DFT results

Crystal	Case	Theory	Remark	Result
Mo_3 cluster on monolayer MoTe2	minimum-energy piled-up or vertical arrangement	r2SCAN+rVV10	-	shortest intracluster Mo–Mo distance 2.07 Å; shortest bond length to surface Te 2.66 Å; net atomic charge summed over the cluster, Bader method 0.49 e; net Hirshfeld spin moment of the cluster 1.1 μ_B; adhesion energy relative to the free cluster frozen in its supported geometry (positive = bound) 2.87 eV
Mo_5/O-TiN(111) (full O layer on the next N sites)	minimum-energy piled-up or vertical arrangement	r2SCAN+rVV10	an idealized termination	shortest intracluster Mo–Mo distance 2.26 Å; shortest bond length to surface O 2.03 Å; net atomic charge summed over the cluster, Bader method 2.20 e; net Hirshfeld spin moment of the cluster 1.1 μ_B; adhesion energy relative to the free cluster frozen in its supported geometry (positive = bound) 6.49 eV
a 6-atom Mo cluster on Pt(111)	lowest heaped or upright form	r2SCAN+rVV10	the program warned about an electronic state	shortest intracluster Mo–Mo distance 2.42 Å; shortest bond length to surface Pt 2.52 Å; net atomic charge summed over the cluster, Bader method 2.68 e; net Hirshfeld spin moment of the cluster 0.0 μ_B; adhesion energy relative to the free cluster frozen in its supported geometry (positive = bound) 17.04 eV
a 4-atom Mo cluster on monolayer 1T-PtSe2	lowest flat-lying form	r2SCAN+rVV10	the flat form isn't level	shortest intracluster Mo–Mo distance 2.15 Å; shortest bond length to surface Se 2.53 Å; net atomic charge summed over the cluster, Bader method 1.37 e; net Hirshfeld spin moment of the cluster 0.2 μ_B; adhesion energy relative to the free cluster frozen in its supported geometry (positive = bound) 4.65 eV
Mo_4 adsorbed on TMS-functionalized α-cristobalite SiO2(101) (2.4 O-TMS and 2.4 OH groups per nm²)	lowest-energy flat-lying configuration	r2SCAN+rVV10	may include a change of the surface itself; an atom lies within the surface; the flat form may be barely stable, or a saddle; the flat form isn't level	shortest intracluster Mo–Mo distance 2.24 Å; shortest bond length to surface H 1.98 Å; net atomic charge summed over the cluster, Bader method 1.00 e; net Hirshfeld spin moment of the cluster 0.0 μ_B; adhesion energy relative to the free cluster frozen in its supported geometry (positive = bound) 1.66 eV
supported Mo_6 cluster on bare TiC(100)	lowest-energy flat-lying configuration	r2SCAN+rVV10	-	shortest intracluster Mo–Mo distance 2.24 Å; shortest bond length to surface C 1.97 Å; net atomic charge summed over the cluster, Bader method 1.17 e; net Hirshfeld spin moment of the cluster 3.0 μ_B; adhesion energy relative to the free cluster frozen in its supported geometry (positive = bound) 15.06 eV
Mo4/W(110)	lowest-energy flat-lying configuration	r2SCAN+rVV10	-	shortest intracluster Mo–Mo distance 2.54 Å; shortest bond length to surface W 2.54 Å; net atomic charge summed over the cluster, Bader method -0.15 e; net Hirshfeld spin moment of the cluster 0.0 μ_B; adhesion energy relative to the free cluster frozen in its supported geometry (positive = bound) 15.61 eV
a 3-atom Mo cluster on monolayer WSe2	lowest flat-lying form	r2SCAN+rVV10	the flat form isn't level	shortest intracluster Mo–Mo distance 2.08 Å; shortest bond length to surface Se 2.47 Å; net atomic charge summed over the cluster, Bader method 0.86 e; net Hirshfeld spin moment of the cluster 1.3 μ_B; adhesion energy relative to the free cluster frozen in its supported geometry (positive = bound) 2.36 eV